Simulation summary

HZO in Pc, Ta_Hf, polar orthorhombic phase, Hf and Zr in alternate (001) planes, charge -2, spin 1/2, about C1 symmetry, nucleus: Ta with 6 O at 2.06 to 2.36 Å, part of the defect and with the most spin by DD-PBE0 on HSE06 geometries (remark: this charge is never the stable one) -> Voronoi spin population of the atom 0.602 electrons
4H-silicon carbide in P6₃mc, Hg_Si, 4H polytype, charge 0, spin 1, on the hexagonal site of Si, about Cs symmetry, nucleus: Si with 4 C at 1.86 to 1.89 Å, 3.8 Å from the atom with the most spin, mean of 2 alike by DD-PBE0 on HSE06 geometries -> Voronoi spin population of the atom 0.012 electrons
diamond cubic Si in Fd-3m, Se on Si's site next to interstitial Ni, charge +1, spin 1/2, about Cs symmetry, nucleus: Si with 4 Si at 2.35 to 2.36 Å, 5.8 Å from the atom with the most spin, mean of 2 alike by r²SCAN on HSE06 geometries (remark: probably depends on the cell's size) -> Voronoi spin population of the atom 0.007 electrons
diamond-cubic Ge in Fd-3m, vacancy of Ge next to interstitial F, at the measured lattice, charge -1, spin 1, about Cs symmetry, nucleus: Ge with 4 Ge at 2.45 Å, 2.45 Å from the atom with the most spin, mean of 2 alike by PBEsol on HSE06 geometries (remark: the ground state is unsure; probably depends on the cell's size; not a gapped ground state in this method) -> Voronoi spin population of the atom 0.041 electrons
hafnium oxide in Pca2₁, N_O–Ti_Hf, charge 0, spin 1/2, on the O site with 3 Hf at a mean 2.10 Å, about C1 symmetry, nucleus: Hf with 6 O at 2.03 to 2.24 Å and 1 N at 2.26 Å, 2.26 Å from the atom with the most spin by HSE06 hybrid DFT (remark: this charge is never the stable one; the electron may be partly the host's own) -> Voronoi spin population of the atom -0.005 electrons, atomic d spin population ρd (PAW sphere) -0.007 electrons
rutile (titanium dioxide), Mg_Ti–V_O, charge -1, spin 1/2, about C1 symmetry, nucleus: Ti with 6 O at 1.92 to 2.00 Å, 3.58 Å from the atom with the most spin, mean of 2 alike by PBEsol on HSE06 geometries -> Voronoi spin population of the atom 0.031 electrons
zircon-type hafnium silicate, Fe_Hf, charge +1, spin 7/2, about C1 symmetry, nucleus: Si with 4 O at 1.60 to 1.66 Å, 3.32 Å from the atom with the most spin by PBEsol on HSE06 geometries (remark: not a gapped ground state in this method) -> Voronoi spin population of the atom -0.002 electrons
monoclinic ZrO2 in P21/c, Au on Zr's site, charge +2, spin 1/2, about C1 symmetry, nucleus: O with 3 Zr at 2.07 to 2.13 Å, 2.66 Å from the atom with the most spin by r²SCAN on HSE06 geometries -> Voronoi spin population of the atom 0.089 electrons